Simulation summary

DFT (PBEsol) run on hexagonal LaNiAl in P-62m (remark: doubtful: it includes the strain energy of another functional's geometry) finished: ΔE_f = -0.5 eV atom⁻¹
HSE06 hybrid DFT run on rhombohedral Cd2SeTe in R3m finished: calculated energy band gap = 1.1 eV
DFT (PBEsol) run on Sc2Sb2S3Te2Se, sheet finished: calculated energy band gap = 1.0 eV
GFN1-xTB (tight binding) run on tetragonal GeSi5N8 in I-4, biaxially strained by +0.75% in the (100) plane finished: atomic volume = 11 Å³/atom
PET-OMat-S (machine-learned potential) run on orthorhombic Ta2AsP in Imm2, biaxially strained by -0.5% in the (001) plane finished: atomic volume = 17 Å³/atom
r2SCAN meta-GGA run on cubic Ca2LiGe in F-43m (remark: doubtful) finished: average band velocity magnitude at E_F = 4.610 10⁵ m/s
PET-MAD-S 1.6+D3(BJ) (machine-learned potential) run on rhombohedral zinc tin nitride in R3m, same cell size and shape as ZnGeN2 finished: min. optical phonon freq. at Γ (imag. as negative) = 70.40 cm⁻¹
HSE06@PBE run on rhombohedral zinc metasilicate in R32, uniaxial strain ε = -2% along [0001] finished: calculated E_g (direct) = 5.839 eV
DFT-LDA run on trigonal ScInAlN3 in P3m1 finished: calculated energy band gap = 0.9 eV
DFT (PBEsol) run on CrNbS4, sheet (remark: not the ground state) finished: magnetization M = 0.4 Bohr magnetons per atom
DFT (PBE) run on hexagonal BaMnS3 in P6_3/mmc, non-spin-polarized finished: density of electronic states g(E) within roughly 0.2 eV on either side of the Fermi level = 1.029 states/eV per atom
PBE0@PBE run on PbSrZr2O6 in Amm2 finished: calculated energy band gap = 5.7 eV